HSE06 predicts that the carbon-lanthanum pair (C_O–La_Hf) in monoclinic HfO2 (P21/c, #14) (charge 0, spin 1/2, on the O site with 4 Hf at a mean 2.20 Å, about C1 symmetry, nucleus: O with 4 Hf at 2.12 to 2.35 Å, 2.6 Å from the atom with the most spin) has a p contribution to the site's PAW-sphere spin magnetisation of 0.020 electrons.

HSE06 gives a mercury dopant on a zirconium site in monoclinic ZrO2 (P21/c, #14) (charge -1, spin 1/2, about C1 symmetry, nucleus: O with 3 Zr at 2.15 to 2.24 Å and 1 Hg at 2.32 Å, 2.66 Å from the atom with the most spin) (remark: this charge is never the stable one) a p contribution to the site's PAW-sphere spin magnetisation of 0.089 electrons.